DFT results

When Sc16CrAl47 [I4/mmm] is calculated with r2SCAN meta-GGA, the K$_0$ is 94 GPa.
We ran r2SCAN+rVV10 on ordered ZnSiAs$_{1.5}$P$_{0.5}$ [C2] and found that its crystal density is 4.46 g/cc, its E$_{compound}$ − E$_{competing}$ phases is 3 meV per atom and its E$_{coh}$ per atom is 3.51 eV/atom.
When the (0001) facet of Al$_2$Ti$_5$C$_3$ MAX phase is calculated with r2SCAN meta-GGA (remark: on the Al side of (0001), with the saddle 0.10 eV below the gas), the r²SCAN barrier height E$_b$ for dissociative chemisorption of gaseous H$_2$O is 0.00 eV.
We ran r2SCAN meta-GGA on ordered InTe$_{0.5}$Se$_{0.5}$ [P$\bar{6}$m2] and found that its net spin moment is 0.00 μB/atom.
We ran r2SCAN+rVV10 on ZrSeS [P21/m] and found that its K$_0$ is 34 GPa.
We ran r2SCAN+U, with Tb³⁺ and U = 5 eV on CrTb$_2$SbO$_7$ [Imma] (U: 5, valence: 3) and found that its position of the highest occupied 4f level (r2SCAN+U) is -2.5 eV and its lowest empty 4f level in r2SCAN+U is 3.7 eV.
When the (100) facet of IrTiGe [Pnma] is calculated with r2SCAN meta-GGA, the molecular H$_2$O adsorption energy (DFT, r2SCAN) is -1.09 eV.
We ran r2SCAN meta-GGA on Zr4Pt2N [Fd-3m] and found that its K$_0$ is 183 GPa.
When the (110) facet of AlTm$_2$Si$_2$ [Immm] is calculated with r2SCAN meta-GGA, the electron work function is 4.38 eV.
We ran r2SCAN meta-GGA on GaCu$_2$La$_2$ [Cmmm] and found that its net spin moment is 0.00 μB/atom.
When the (210) facet of Zn$_4$Pt$_2$Th [P4$_2$/mnm] is calculated with r2SCAN meta-GGA, the surface formation energy is 1.35 J m-2.
When Pd$_3$LaSe$_4$ [Pm$\bar{3}$n] is calculated with r2SCAN meta-GGA, the K$_0$ is 92 GPa.
We ran r2SCAN meta-GGA on the (11$\bar{2}$1) facet of Cu$_4$Zr$_3$Ge$_2$ [P$\bar{6}$2m] (remark: on the Cu side of (11−21), with the saddle 0.81 eV below the gas) and found that its r²SCAN barrier height E$_b$ for dissociative chemisorption of gaseous H$_2$O is 0.00 eV.
We ran HSE06 hybrid DFT on Ca$_3$C$_3$Cl$_2$ [Cmcm] and found that its calculated band gap E$_g$ is 2.00 eV.
When Cs3Hg2MnCl9 [P-3m1] is calculated with HSE06 hybrid DFT, the calculated smallest valence-to-conduction band separation at the same k-point is 1.57 eV and the calculated band gap in the presence of spin-orbit coupling is 1.07 eV.
We ran r2SCAN meta-GGA on the (100) facet of RuNi$_5$Sc$_6$ [Cmmm] (remark: on (100)) and found that its r²SCAN barrier height E$_b$ for dissociative chemisorption of gaseous H$_2$S is 0.00 eV.